SnSe2, 2D form; r2SCAN; electron affinity 5.23 eV
SnSe, 2D form; r2SCAN; electron affinity 3.56 eV
YTe2I2, sheet; r2SCAN; electron affinity 4.55 eV
Sb3InSe2Te4, 2D form; PBE (remark: doubtful); electron affinity 4.44 eV
TaReS4, 2D form; PBEsol; electron affinity 4.37 eV
Hf2SnS5Se, sheet; WC (remark: doubtful); electron affinity 5.67 eV
MnF2, 2D form; PBEsol+U; electron affinity 3.25 eV
InAlO3, 2D form; PBEsol (remark: doubtful); electron affinity 7.25 eV
Mo2SSe3, sheet; PBEsol (remark: doubtful); electron affinity 4.07 eV
TiSnS4, 2D form; PBE; electron affinity 6.32 eV
GaTe, sheet, -1% biaxial strain in its plane; rSCAN; electron affinity 3.72 eV
Zr4SSe7, 2D form; HSE06; electron affinity 4.97 eV
WS2, 2D form; HSE06; electron affinity 3.97 eV
CdI2, 2D form, isotropic in-plane strain of +1.6%; PBEsol; electron affinity 3.90 eV
HfZrSiGeTe8, sheet; optB88-vdW; electron affinity 3.46 eV
ZnO, 2D form; LDA; electron affinity 3.66 eV